Computed values

Q: What does MACE-MPA-0+D3(BJ) (machine-learned potential) give for Sn₃GeS₂Se₆ in No. 156 (under biaxial strain of -0.8% in the (0001) plane) (remark: without LO-TO splitting)?
A: The highest Γ-point phonon frequency is 320 cm^-1.

Q: What does hybrid DFT (HSE06) give for CaInN in P4/nmm (on the lattice of SrInN) (remark: without LO-TO splitting)?
A: The highest Γ-point phonon frequency is 633 cm^-1.

Q: What does DFT (r2SCAN) give for CsYSnCl₆ in No. 149 (remark: without LO-TO splitting)?
A: The highest Γ-point phonon frequency is 253 cm^-1.

Q: What does rVV10 give for Pb₂MnI₆ in No. 162 (remark: without LO-TO splitting)?
A: The highest Γ-point phonon frequency is 127 cm^-1.